First-principles data

r2SCAN with HSE06 band edges run on Al₃InP₄ (space group P-43m), interstitial O, chemically ordered alloy, elemental reservoirs (Δμ_i = 0 for all species) (remark: a lower state may be missing; not checked against measurements) finished: formation energy (E_F = E_g/2) = -1.88 eV, defect charge state q (E_F at midgap) = 0.00 e
HSE06 run on AlIn₃As₄ (space group P-43m), Au on the Al site, chemically ordered alloy, elemental reservoirs (Δμ_i = 0 for all species) (remark: not checked against measurements) finished: formation energy (E_F = E_g/2) = 2.80 eV, defect charge state q (E_F at midgap) = -1 e, defect formation energy ΔH_D,q (q = -1, E_F = E_V) = 3.32 eV, defect formation energy ΔH_D,q (q = -2, E_F = E_V) = 4.11 eV
rev-vdW-DF2 with HSE06 band edges run on MgAl2O4 spinel (space group Fd-3m), K on Mg's site, with the pure elements as reservoirs (remark: not converged with the cell's size; not checked against measurements) finished: formation energy (E_F = E_g/2) = 5.80 eV, defect charge state q (E_F at midgap) = -1 e
HSE06 run on AlGa₃P₄ (space group P-43m), In on the Al site, chemically ordered alloy, elemental reservoirs (Δμ_i = 0 for all species) (remark: not checked against measurements) finished: formation energy (E_F = E_g/2) = 1.01 eV, defect charge state q (E_F at midgap) = 0.00 e, defect formation energy ΔH_D,q (q = 0, E_F = E_V) = 1.01 eV
HSE06 run on orthorhombic antimony selenide (space group Pnma), Al on the Sb site, Wyckoff position 4c, 5-fold coordinated by Se, mean distance 2.84 Å, elemental reservoirs (remark: not checked against measurements) finished: formation energy (E_F = E_g/2) = -1.35 eV, defect charge state q (E_F at midgap) = 0.00 e, defect formation energy ΔH_D,q (q = 0, E_F = E_V) = -1.35 eV
rev-vdW-DF2 with HSE06 band edges run on Zn₄SeS₃ (space group P-43m), I on the S site, chemically ordered alloy, elemental reservoirs (Δμ_i = 0 for all species) (remark: not converged with the cell's size; not checked against measurements) finished: formation energy (E_F = E_g/2) = 1.30 eV, defect charge state q (E_F at midgap) = 1 e
rev-vdW-DF2 with HSE06 band edges run on clausthalite (lead selenide), interstitial Ti, Δμ_i = 0 for all elements, relative to the elemental phases (remark: a lower state may be missing; not checked against measurements) finished: formation energy (E_F = E_g/2) = -0.04 eV, defect charge state q (E_F at midgap) = 4 e
rev-vdW-DF2 with HSE06 band edges run on Al₃YN₄ (space group Cm), Li on the Y site, chemically ordered alloy, elemental reservoirs (Δμ_i = 0 for all species) (remark: not converged with the cell's size; not checked against measurements) finished: formation energy (E_F = E_g/2) = 2.67 eV, defect charge state q (E_F at midgap) = 0.00 e
r2SCAN with HSE06 band edges run on Zn₃MgSe₄ (space group P-43m), interstitial W, chemically ordered alloy, elemental reservoirs (Δμ_i = 0 for all species) (remark: a lower state may be missing; not checked against measurements) finished: formation energy (E_F = E_g/2) = 5.08 eV, defect charge state q (E_F at midgap) = 2 e
rev-vdW-DF2 with HSE06 band edges run on Al₃InAs₄ (space group P-43m), C on the Al site, chemically ordered alloy, elemental reservoirs (Δμ_i = 0 for all species) (remark: not checked against measurements) finished: formation energy (E_F = E_g/2) = 5.01 eV, defect charge state q (E_F at midgap) = 1 e
rev-vdW-DF2 with HSE06 band edges run on ZnMgO₂ (space group Pmc2₁), Ag on the Mg site, chemically ordered alloy, elemental reservoirs (Δμ_i = 0 for all species) (remark: not checked against measurements) finished: formation energy (E_F = E_g/2) = 6.66 eV, defect charge state q (E_F at midgap) = 0.00 e
HSE06 run on cubic boron arsenide (space group F-43m), Pt on the B site, Δμ_i = 0 for all elements, relative to the elemental phases (remark: a hybrid suits this metal reservoir poorly; not checked against measurements) finished: formation energy (E_F = E_g/2) = 2.70 eV, defect charge state q (E_F at midgap) = 0.00 e, defect formation energy ΔH_D,q (q = +1, E_F = E_V) = 2.14 eV, defect formation energy ΔH_D,q (q = 0, E_F = E_V) = 2.70 eV, defect formation energy ΔH_D,q (q = -1, E_F = E_V) = 3.90 eV